Calculations on HfAu4Al3 intermetallic in R-3m, rhombohedral with DFT (r2SCAN) yield an electrons per atom (filled shells, Hf 5d) of 3.2, a band centre from the Fermi level (filled shells, Hf 5d) of -2.83 eV, an electrons per atom (filled shells, Au 5d) of 9.6, a band centre from the Fermi level (filled shells, Au 5d) of -5.83 eV, an electrons per atom (filled shells, Al 3p) of 2.4 and a band centre from the Fermi level (filled shells, Al 3p) of -4.57 eV.
With DFT (r2SCAN), we obtain for titanium tin oxide (Ti3SnO) in Pm-3m, cubic an electrons per atom (filled shells, O 2p) of 4.9 and a band centre from the Fermi level (filled shells, O 2p) of -7.57 eV.
With DFT (r2SCAN), we obtain for Hg3CrO4S2 in P2_1/c, monoclinic an electrons per atom (filled shells, S 3p) of 4.8 and a band centre from the valence band top (filled shells, S 3p) of -2.48 eV.
Calculations on K2ReOBr5 in I4mm, tetragonal with r2SCAN+rVV10 yield an electrons per atom (filled shells, K 3p) of 6.0, a band centre from the valence band top (filled shells, K 3p) of -13.53 eV, an electrons per atom (filled shells, Re 5d) of 4.9, a band centre from the valence band top (filled shells, Re 5d) of -3.94 eV, an electrons per atom (filled shells, O 2p) of 4.4 and a band centre from the valence band top (filled shells, O 2p) of -5.66 eV.